First-principles data

uncovered (110) face of molybdenum, surface Mo atom (bonded to 10 Mo, and to Ga of the adsorbate; level with the adsorbate-free surface's top heavy atom; one of 2 alike) beside the adsorbed product of the step GaMe3 → GaMe2* + Me*, coverage 0.89 per nm² by r2SCAN+rVV10 (remark: the product may have lower forms) => smallest bond length d(Mo–Mo) 2.65 Å, largest bond length d(Mo–Mo) 3.23 Å, Mo–Ga bond length to the adsorbate 2.63 Å
SiHCl₃* → SiHCl₂* + Cl* on Rh(111) by RPBE//rev-vdW-DF2 (remark: it probably has a faster way to split; the reactant is unbound in this method, so this means little) => activation energy from the adsorbed reactant 0.63 eV
m-ZrO₂, point defect Os_Zr, net spin 1 μB at charge -3 and 0 μB at charge -4, in a metastable form at charge -4 by DFT-r2SCAN (remark: one charge is never the lowest (negative U); it has rearranged away from the named sites; one charge would lose its carrier to a band; this method missed its lab check) => (3-/4-) CTL above the VBM 4.29 eV, (3-/4-) CTL below the CBM -0.14 eV
the aqueous oxidation of the Si-Si bond of SiH2(OH)-Si(SiH3)3 (a cluster model of silicon) by peracetic acid, 3 further explicit waters, etchant at 1 mol/L, multistep oxidation by PBE0-D3(BJ)/SMD//B3LYP-D4 (remark: this method missed its lab check) => ΔG of the reactant complex vs. separated reactants (25 °C) 18.2 kJ mol⁻¹, G(adduct intermediate) − G(separated reactants) at 25 °C 63.7 kJ mol⁻¹, Gibbs free energy change from the free reactants to the second transition state (Si–O bond forms as the Si–Si and O–O bonds break) at 25 °C 67.7 kJ mol⁻¹, Gibbs free energy of the product complex relative to the separated reactants at 25 °C -465.1 kJ mol⁻¹
gaseous RuMe3, name: trimethylruthenium by ωB97M-V//ωB97X-D3(BJ) => Ru 4d contribution to the hole orbital after ionisation without geometry relaxation 91 %, H 1s contribution to the hole orbital after ionisation without geometry relaxation 7 %, √⟨r²⟩ of the orbital emptied upon vertical ionization 1.3 Å
monoclinic (P21/c) HfO2 with Yb on 6.25% of the cation sites and compensating vacancies on 1.56% of the O sites, stress-free, one quasi-random Hf30Yb2O63 cell by DFT-HSE06 (remark: not checked against measurements) => shortest pseudocubic lattice parameter 5.144 Å, bpc (apc ≤ bpc ≤ cpc) 5.189 Å, max(apc, bpc, cpc) 5.312 Å
CH₃OH adsorbed on the Pt (111) facet by detailed balance with unit sticking on r2SCAN+rVV10//rev-vdW-DF2 (remark: the same calculation in rev-vdW-DF2 missed its lab check on binding energies) => common logarithm of the desorption rate coefficient k_des in s⁻¹ at 200 °C 8.7, common logarithm of the desorption rate coefficient k_des in s⁻¹ at 300 °C 9.9, common logarithm of the desorption rate coefficient k_des in s⁻¹ at 400 °C 10.7
F on O's site in amorphous In-Zn oxide (In:Zn = 1:3), charge -1, as a fluoride ion, with two electrons trapped near it, with F bonded to Zn at 2.05 Å, Zn at 2.11 Å, In at 2.40 Å by DFT-r2SCAN (remark: a learned potential made the glass; in a larger cell the conduction band may take its electrons) => harmonic wavenumber of the highest localised defect vibration (host immobilised) 317 cm-1, Bader charge of that F -0.81 e